Simulation summary

[r2SCAN] Hf₈C₄N (#166), isolated V solute atom: enthalpy of solution of V substituting for Hf = 0.78 eV, Hf-site substitutional solution enthalpy of V at solute saturation = 0.86 eV, relaxation volume of V on the Hf site = -5.3 Å³